Calculated properties

Within DFT (r2SCAN), cubic hafnium dodecaboride (HfB12) (space group Fm-3m, No. 225) is found to have a VRH Poisson's ratio of 0.160, a longitudinal sound speed in the polycrystalline material of 10.17 km/s, a speed of sound (shear waves, polycrystal) of 6.473 km/s and an elastic Debye temperature θD of 1073 K.
trigonal NbMoSi2C4 (space group P3m1, No. 156) was studied in MACE-MPA-0 (machine-learned potential), where its B0 equals 169 GPa.